First-principles data

Calculations on an O atom (bonded to 1 Ga and 3 Zn; 3.65 Å from the defect) at an O vacancy (charge 0; the missing O was bonded to 2 Ga and 2 Zn; nearest metals Ga at 1.2 Å, Zn at 1.8 Å, Zn at 1.9 Å, Ga at 2.6 Å and Ga at 2.9 Å) in reduced-density amorphous InGaZnO$_{4}$ (ρ = 5.53 g cm⁻³) with HSE06 on r2SCAN geometries (remark: such values missed their lab check; a learned potential made the glass) yield a ¹⁷O NMR quadrupolar coupling parameter C_Q of -1.34 MHz.
With r²SCAN, we obtain for an O atom (neighbours Zn at 1.79 Å (which has 3 O), In at 2.06 Å (5 O), In at 2.06 Å (5 O); 3.19 Å from the defect) at an O vacancy (charge +2; the missing O was bonded to 2 In, 1 Ga and 1 Zn; nearest metals In at 2.1 Å, In at 2.3 Å, Ga at 2.4 Å, Zn at 2.9 Å and Ga at 3.3 Å) in amorphous phase of In-Ga-Zn-O with 3:1:2 cation stoichiometry (remark: such values missed their lab check; a learned potential made the glass; includes a lasting rearrangement of the glass) a ¹⁷O NMR quadrupolar coupling parameter C_Q of 5.26 MHz and an electric-field-gradient (EFG) asymmetry η of 0.27.